{"compound": "freestanding (-111)-oriented monoclinic HfO2 (P21/c) thin film with a thickness of 6 cation layers", "system": "bare, doped with 1 Nb for Hf and 1 N for O per 44 Å² cell, dopants in the second cation layer", "method": "one-shot HSE06 on r2SCAN+rVV10 orbitals and geometries", "remark": "not checked against measurements", "solution energy (taking up monoclinic NbON and giving off monoclinic HfO2) [eV per Nb]": 0.400}